Simulation summary

ordered W$_{0.5}$Mo$_{0.5}$Se$_{2}$ (space group P$\bar{6}$m2, #187) by HSE06 + SOC => undoped conductivity over relaxation time (a, 600 K) 5.5e-05 ×10¹⁸ per Ω m s, undoped conductivity over relaxation time (a, 900 K) 0.0060 ×10¹⁸ per Ω m s, undoped conductivity over relaxation time (c, 600 K) 1.5e-05 ×10¹⁸ per Ω m s, undoped conductivity over relaxation time (c, 900 K) 0.0017 ×10¹⁸ per Ω m s
Sr$_{2}$Zn$_{2}$O$_{2}$TeSe (space group P3m1, #156) by HSE06 + SOC => undoped conductivity over relaxation time (900 K) 0.00016 ×10¹⁸ per Ω m s
Ca2Zn2P3 (space group C2/m) by r2SCAN + SOC (remark: The undoped crystal's own electrons and holes change the coefficient by 10 μV/K or more up to 10¹⁸ per cm³ at 600 K and up to 10¹⁹ at 900 K, and the second set's often at heavier doping and lower temperature too. Those values hang on the gap, and on giving electrons and holes the same relaxation time. r2SCAN usually makes a gap too narrow. HSE06 gives these bands a gap of 0.98 eV) => undoped conductivity over relaxation time (best conducting, 300 K) 8.4e-05 ×10¹⁸ per Ω m s, undoped conductivity over relaxation time (best conducting, 600 K) 0.064 ×10¹⁸ per Ω m s, undoped conductivity over relaxation time (best conducting, 900 K) 0.69 ×10¹⁸ per Ω m s, undoped conductivity over relaxation time (second, 300 K) 2.4e-05 ×10¹⁸ per Ω m s, undoped conductivity over relaxation time (second, 600 K) 0.019 ×10¹⁸ per Ω m s, undoped conductivity over relaxation time (second, 900 K) 0.20 ×10¹⁸ per Ω m s
CaPd$_{3}$Ti$_{4}$O$_{12}$ (space group Im$\bar{3}$, #204) by r2SCAN + SOC (remark: The undoped crystal's own electrons and holes change the coefficient by 10 μV/K or more up to 10¹⁹ per cm³ at 600 K and up to 10²⁰ at 900 K, and the second set's often at heavier doping and lower temperature too. Those values, of which some even have their sign reversed, hang on the gap, and on giving electrons and holes the same relaxation time. r2SCAN usually makes a gap too narrow. HSE06 gives these bands a gap of 2.12 eV; The holes are so heavy that they may hop rather than move in bands, which the calculation assumes) => undoped conductivity over relaxation time (600 K) 0.011 ×10¹⁸ per Ω m s, undoped conductivity over relaxation time (900 K) 0.23 ×10¹⁸ per Ω m s
PrBi$_{2}$O$_{4}$Cl (space group P4/mmm, #123) by r2SCAN + SOC => undoped conductivity over relaxation time (900 K) 0.00060 ×10¹⁸ per Ω m s
Cs2U2O7 (space group C2/m) by r2SCAN + SOC (remark: The undoped crystal's own electrons and holes change the coefficient by 10 μV/K or more up to 10¹⁸ per cm³ at 900 K, and the second set's often at heavier doping and lower temperature too. Those values hang on the gap, and on giving electrons and holes the same relaxation time. r2SCAN usually makes a gap too narrow. HSE06 gives these bands a gap of 2.96 eV) => undoped conductivity over relaxation time (900 K) 0.0015 ×10¹⁸ per Ω m s
HfSnS$_{3}$ (space group Pnma, #62) by HSE06 + SOC => undoped conductivity over relaxation time (900 K) 0.00031 ×10¹⁸ per Ω m s
MgGaAlTe$_{4}$ (space group I$\bar{4}$, #82) by r2SCAN + SOC => undoped conductivity over relaxation time (a, 900 K) 0.00046 ×10¹⁸ per Ω m s, undoped conductivity over relaxation time (c, 900 K) 0.00053 ×10¹⁸ per Ω m s
ZnRh$_{2}$Se$_{4}$ (space group Fd$\bar{3}$m, #227) by HSE06 + SOC => undoped conductivity over relaxation time (600 K) 0.00028 ×10¹⁸ per Ω m s, undoped conductivity over relaxation time (900 K) 0.019 ×10¹⁸ per Ω m s
ZrGeTeSe$_{3}$ (space group Cmc2$_{1}$, #36) by HSE06 + SOC => undoped conductivity over relaxation time (600 K) 0.0012 ×10¹⁸ per Ω m s, undoped conductivity over relaxation time (900 K) 0.033 ×10¹⁸ per Ω m s
ScAlCO (space group R$\bar{3}$m, #166) by HSE06 + SOC => undoped conductivity over relaxation time (600 K) 0.00016 ×10¹⁸ per Ω m s, undoped conductivity over relaxation time (900 K) 0.012 ×10¹⁸ per Ω m s
LaAuO (space group P4/nmm, #129) by r2SCAN + SOC (remark: The undoped crystal's own electrons and holes change the coefficient by 10 μV/K or more up to 10¹⁹ per cm³ at 600 K and up to 10²⁰ at 900 K, and the second set's often at heavier doping and lower temperature too. Those values, of which some even have their sign reversed, hang on the gap, and on giving electrons and holes the same relaxation time. r2SCAN usually makes a gap too narrow. HSE06 gives these bands a gap of 0.34 eV) => undoped conductivity over relaxation time (a, 300 K) 0.0010 ×10¹⁸ per Ω m s, undoped conductivity over relaxation time (a, 600 K) 0.21 ×10¹⁸ per Ω m s, undoped conductivity over relaxation time (a, 900 K) 1.6 ×10¹⁸ per Ω m s, undoped conductivity over relaxation time (c, 300 K) 0.00090 ×10¹⁸ per Ω m s, undoped conductivity over relaxation time (c, 600 K) 0.13 ×10¹⁸ per Ω m s, undoped conductivity over relaxation time (c, 900 K) 0.66 ×10¹⁸ per Ω m s